According to r2SCAN+rVV10, ordered In₀.₅Ga₀.₅PO₄ [C2] has a CBM effective mass of 0.56 m₀.
At the DFT-r2SCAN level, Na₂LiSbSeS₃ [Cm] shows a CBM effective mass of 0.84 m₀.
At the PBEsol+D3(BJ) level, CaAsO2Cl [P21/m] shows a CBM effective mass of 0.72 m₀.
At the EV93 level, CsFrBr₂Cl₂ [P1̄] shows a CBM effective mass of 1.59 m₀.
According to DFT-PBEsol, ordered Cd₀.₅Zn₀.₅S₀.₈₇₅Se₀.₁₂₅ [P3m1] has a CBM effective mass of 0.13 m₀.
At the rSCAN level, B4PBiSb2 [R3m] shows a CBM effective mass of 0.23 m₀.
According to r2SCAN+D4, Cu₈SeO₃ [F4̄3m] has a CBM effective mass of 0.67 m₀.
According to DFT-PBEsol, Rb₂Mg₂SbBi [P4mm] has a CBM effective mass of 0.09 m₀.